First-principles data

TiSi (Cmcm, orthorhombic) by r²SCAN => unit-cell edge length a 3.510 Å, lattice parameter b 9.360 Å, c-axis length 3.592 Å, calculated density 4.275 g/cm^3, average nearest-neighbor distance ⟨d_NN⟩ 2.465 Å; vs experimental value: TiSi (FeB type, Pnma): density = 4.34 g/cm³
Ca2BiBr (R-3m), +2% uniaxial strain along [0001] by HSE => unit-cell edge length a 4.622 Å, c-axis length 21.95 Å, calculated density 4.527 g/cm^3, average nearest-neighbor distance ⟨d_NN⟩ 3.180 Å, d_min(Bi–first shell) 3.120 Å, longest Bi bond length in the first coordination shell 3.120 Å
SiC (P3m1), +3% biaxial strain in the (11-20) plane by HSE => unit-cell edge length a 3.137 Å, c-axis length 12.95 Å, calculated density 3.076 g/cm^3, average nearest-neighbor distance ⟨d_NN⟩ 1.900 Å, d_min(C–first shell) 1.899 Å, longest C bond length in the first coordination shell 1.941 Å; vs experimental value: unstrained SiC (4-layer polytype, P63mc): density = 3.2 g/cm³ (ceramic, sintered, mixed 4H/6H, powder with 1.69 wt% O)
NaSrGaF6 (P312, trigonal) by HSE => unit-cell edge length a 5.492 Å, c-axis length 5.080 Å, calculated density 3.684 g/cm^3